Task: estimate the PBE+D3(BJ) result for MgS (magnesium sulfide) (space group P63mc) (-1% biaxial strain in the (0001) plane).
Answer: calculated band gap 3.6 eV

Q: What does PBE give for CdZnTe2 (space group R3m)?
A: The unit-cell parameter a is 4.518 Å, the lattice constant c is 22.27 Å, the mass density is 5.480 g/cm^3, the average nearest-neighbour interatomic distance is 2.726 Å, the shortest Zn nearest-neighbour distance is 2.674 Å and the longest Zn bond length in the first coordination shell is 2.734 Å.

Q: What does vdW-DF-cx give for BaTaInSi2 (space group Cmmm)?
A: The mean density of states in a window of roughly ±0.2 eV centred on E_F is 0.715 states/eV per atom.

Task: estimate the PBE result for AlIn2Ga3N6 (space group Cm) (+1% uniaxial strain along [100]).
Answer: conduction-band effective mass 0.12 m₀

Q: What does SevenNet-l3i5 (machine-learned potential) give for ZnP4 (space group P21/c)?
A: The shear modulus (VRH average) is 21.55 GPa, the E_VRH is 58.04 GPa, the Poisson's ratio from the Hill-averaged bulk and shear moduli is 0.347, the longitudinal sound velocity v_l (polycrystalline) is 5.221 km s⁻¹, the aggregate shear-wave velocity V_S is 2.528 km s⁻¹ and the elastic Debye temperature θ_D is 319.0 K.

Task: estimate the revPBE+D3(BJ) result for CuPt-ordered In0.5Ga0.5P.
Answer: calculated smallest direct gap 0.889 eV
In experiments on it, the band gap is 1.85 eV (CuPt-ordered, 298 K, ordered alloy, smallest gap observed).

Task: estimate the SevenNet-0 (machine-learned potential) result for Sr2Pd2In (space group C2/c) (+4.5% biaxial strain in the (100) plane, other dimensions held).
Answer: E_strain 31.32 meV atom⁻¹ and average in-plane normal stress (+ tensile, − compressive) 3.897 GPa

Task: estimate the PBE result for PbFe2TiO6 (space group R3) (on the lattice of PbFe2SnO6).
Answer: maximum atom-resolved spin moment 3.945 μB

Task: estimate the PBE result for InNbO4 (indium niobate) (space group Cmmm).
Answer: calculated band gap 2.1 eV

Task: estimate the PBE result for HfVO4 (space group P-4m2).
Answer: maximum atom-resolved spin moment 1.041 μB

Task: estimate the rVV10 result for KO3Br (space group R3m) (+1.5% shear strain between [0001] and [11-20]).
Answer: conduction-band effective mass 0.65 m₀

Task: estimate the PBE result for Na8CrAs4 (space group Fd-3m).
Answer: calculated E_CBM − E_VBM over the mesh k-points only (may exceed the true E_g, taken as 0 if below 0.1 eV) 0.00 eV

Task: estimate the PBEsol result for Fe3MnPtNi (space group P4mm) (-2.25% biaxial strain in the (001) plane, other dimensions held) (remark: doubtful).
Answer: magnetic moment 1.0 Bohr magnetons per atom

Task: estimate the PBEsol result for MgAl2 (space group Fd-3m) (+1.5% biaxial strain in the (001) plane).
Answer: wavenumber of the lowest-lying optical phonon at the Brillouin zone centre (negative if imaginary) 107.4 cm⁻¹

Task: estimate the AM05 result for RuCo3Si8 (space group C2/m) (at 4.5 GPa).
Answer: mean density of states in a window of roughly ±0.4 eV centred on E_F 0.390 states/eV per atom

Task: estimate the PBEsol result for LaFeO3 (lanthanum ferrite) (space group Pm-3m) (at 6 GPa).
Answer: unit-cell parameter a 3.770 Å, mass density 7.521 g/cm^3, average nearest-neighbour interatomic distance 2.041 Å, shortest Fe nearest-neighbour distance 1.885 Å, longest Fe bond length in the first coordination shell 1.885 Å and ΔV/V_0 -2.906 %
As measured, LaFeO3 (orthorhombic, Pnma) at ambient pressure has a density of 6.63 g/cm³.

Q: What does PET-OMat-S+D3(BJ) (machine-learned potential) give for In8Te2Se3S3 (space group Cm)?
A: The wavenumber of the lowest-lying optical phonon at the Brillouin zone centre (negative if imaginary) is 26.60 cm⁻¹.

Q: What does PBEsol give for Y2In3N5 (space group R-3m)?
A: The average volume per atom is 13 Å³/atom.

Task: estimate the PET-OMAD-S (machine-learned potential) result for ordered Ge0.375Si0.625 (space group Cm) (+2% uniaxial strain along [100]).
Answer: E_strain 3.478 meV atom⁻¹ and uniaxial stress (tension positive) 2.668 GPa

Task: estimate the GFN1-xTB (tight binding) result for Si5C3Ge2 (space group R3m) (+3% biaxial strain in the (0001) plane).
Answer: mean density of states in a window of roughly ±0.2 eV centred on E_F 0.052 states/eV per atom, E_strain 17.99 meV atom⁻¹ and average in-plane normal stress (+ tensile, − compressive) 6.271 GPa

Q: What does PBEsol give for HfZr (space group P-6m2) (at 1.5 GPa)?
A: The average volume per atom is 22 Å³/atom.

Task: estimate the PBE result for Y4Pd4InBi (space group P4/m) (on the lattice of Y4Pd4AlBi).
Answer: mean density of states in a window of roughly ±0.2 eV centred on E_F 0.592 states/eV per atom

Q: What does PBEsol give for YCl3 (yttrium chloride) (space group P63/m) (at 1 GPa)?
A: The conduction-band effective mass is 1.06 m₀.

Q: What does PET-OMAD-S (machine-learned potential) give for YAlGaN3 (space group P3m1)?
A: The average volume per atom is 11 Å³/atom.